DFT results

We ran r2SCAN+rVV10 on tungsten trioxide (001) grown on yttrium dititanate (100) and found that its interface separation energy is 0.899 J/m2, its shortest nearest-neighbour distance across the interface is 2.02 angstrom and its interface dipole potential is 0.773 eV.

When yttrium monosilicide (111) grown on lanthanum antimonide (100) is calculated with r2SCAN+rVV10, the interface separation energy is 1.33 J/m2, the shortest nearest-neighbour distance across the interface is 2.98 angstrom and the contact potential difference Φ(film) − Φ(substrate) is -0.223 eV.

We ran r2SCAN+rVV10 on bismuth oxychloride (001) grown on antimony selenide (100) and found that its interface separation energy is 0.235 J/m2, its shortest nearest-neighbour distance across the interface is 3.35 angstrom and its interface dipole potential is 0.108 eV.

We ran r2SCAN+rVV10 on zinc oxide (101̄0) grown on Cu₂CdSiS₄(110) and found that its interface separation energy is 0.775 J/m2, its shortest nearest-neighbour distance across the interface is 2.00 angstrom and its interface dipole potential is 0.0905 eV.